{"formula": "Pt1 Se1 Te1(0 1 0) surface", "sg": "Cm, no. 8", "case": "film 3.9 angstroms in thickness", "xc": "DFT-PBEsol", "work function [eV]": 4.53}
{"formula": "Ag2 Cu1 Sn1(0 1 0) surface", "sg": "P2₁/m, no. 11", "case": "film 9.1 angstroms in thickness", "xc": "DFT (LDA)", "remark": "doubtful: it includes the strain energy of another functional's geometry", "surface energy [J/m2]": 0.95}
{"formula": "cobalt diphosphide", "sg": "P2₁/c, no. 14", "xc": "r²SCAN+rVV10", "volume [Å³/atom]": 12.8}
{"formula": "Ir1 Ru2(1 0 0) surface", "sg": "Immm, no. 71", "case": "film 8.1 angstroms in thickness", "xc": "DFT-r2SCAN", "surface energy [J/m2]": 3.17}
{"formula": "C1 Mo2 N1 Ta2", "sg": "I4̄m2, no. 119", "xc": "DFT-PBE", "density of states within about 0.2 eV of the Fermi level [states/eV per atom]": 0.454}
{"formula": "Ga4 S1 Se3", "sg": "P3m1, no. 156", "case": "neutral hydrogen at an interstitial site, 32-atom supercell", "xc": "PBE+D3(BJ)", "largest shift of a host atom [Å]": 0.534}
{"formula": "Al1 As2 Ga2 P1(1 0 0) surface", "sg": "I4̄m2, no. 119", "case": "film 7.9 angstroms in thickness", "xc": "DFT-PBEsol", "mean distance to the nearest neighbour [Å]": 2.389, "distance between the film's outermost nuclei [Å]": 6.523, "shortest distance between two atoms [Å]": 2.324}
{"formula": "Cl1 F1 Li2(1 1 0) surface", "sg": "P4/mmm, no. 123", "case": "film 16.5 angstroms in thickness", "xc": "r²SCAN+D3(BJ)", "electron affinity [eV]": 0.76}